First-principles data

Calculations on an interstitial Pt atom (Pt_{i}) in In3AlAs4 (P-43m) (an ordered alloy) with DD-RSH-CAM (remark: a lower state may be missing; this method missed its lab check on levels) yield an emission width at 300 K (electron capture at charge +1) of 0.29 eV.
With G0W0@ωB97X-D3(BJ)//ωB97X-D3(BJ), we obtain for gaseous AlCl2(StBu) (name: (tert-butanethiolato)dichloroaluminium) (remark: not checked against measurements) a binding energy of occupied level 8 (counted from the highest, with levels of like energy grouped) of 12.8 eV, a binding energy of occupied level 9 (counted from the highest, with levels of like energy grouped) of 13.5 eV, a binding energy of occupied level 10 (counted from the highest, with levels of like energy grouped) of 13.6 eV, a binding energy of occupied level 11 (counted from the highest, with levels of like energy grouped) of 14.3 eV, a binding energy of occupied level 12 (counted from the highest, with levels of like energy grouped) of 15.0 eV and a binding energy of occupied level 13 (counted from the highest, with levels of like energy grouped) of 15.7 eV.
With BEEF-vdW on rev-vdW-DF2 geometries, we obtain for an ordered monolayer of the phosphonic acid C6H6F9O3P (R-PO(OH)2 → RPO3H* + ½ H2, R = 1H,1H,2H,2H-perfluorohexyl) on bare Ru(0001) (2.27 molecules per nm², 1 per cell) (remark: not checked against measurements) a reaction energy per molecule (from the uncoated surface and the gas, negative if favourable) of -1.56 eV and a work function of the uncoated surface of 5.23 eV.
Calculations on interstitial Ni in ceria (CeO2) (Fm-3m) with DD-RSH-CAM (remark: this charge state isn't settled) yield a distance from the Ni atom to its nearest neighbour, O (charge +6) of 2.00 Å, a distance from the Ni atom to its nearest neighbour, O (charge +5) of 1.90 Å, a distance from the Ni atom to its nearest neighbour, O (charge +2) of 2.15 Å and a distance from the Ni atom to its nearest neighbour, O (charge 0) of 2.02 Å.